{"compound": "reaction Ru(acac)2(CO)2* → Ru(CH3C(O)CHC(CH2)O)(acac)(CO)2* + H* on Ru(0001)", "system": "acac: acetylacetonate", "method": "harmonic transition-state theory on RPBE//rev-vdW-DF2", "remark": "the reactant is unbound in this method, so this means little", "log10 of the forward rate constant in s⁻¹ (200 °C)": 13.0, "log10 of the forward rate constant in s⁻¹ (300 °C)": 13.0, "log10 of the forward rate constant in s⁻¹ (400 °C)": 13.1}
{"compound": "clean (111) facet of Cu", "system": "reaction Hf(NMe2)4 → Hf(NMe2)3* + NMe2* (Hf(NMe2)4 = tetrakis(dimethylamido)hafnium) at a full inhibitor layer of pivalic acid (bound by tBuCOOH → C5H9O2* + ½ H2; 3.4 per nm²), lateral cell area 1.48 nm², under 10 Pa of gas", "method": "transition-state theory on rev-vdW-DF2//r2SCAN+rVV10", "remark": "not checked against measurements; a higher saddle may lie on the way; an unconfirmed saddle; the inhibitors move aside, over an unknown barrier; with estimated vibrations", "log10 of the rate constant of the reaction from the adsorbed state in s⁻¹ (250 °C)": -17.5}
{"compound": "gas-phase dissociative electron attachment e⁻ + InMe2(NH2) → InMe2⁻ + NH2", "method": "B2GP-PLYP-D3(BJ)//ωB97X-D3(BJ)", "remark": "not checked against measurements", "thermochemical threshold energy at 0 K [eV]": 2.01}
{"compound": "the gas-phase reaction SiH(CH3)3 → Si(CH3)2 + CH4", "method": "transition-state theory on r2SCAN-D4//PBE0-D3(BJ) with Lindemann falloff", "remark": "the same calculation in ωB97M-V missed its lab check on main-group rates", "log10 of the rate constant in s⁻¹ (300 °C, in 100 Pa of N2)": -13.6}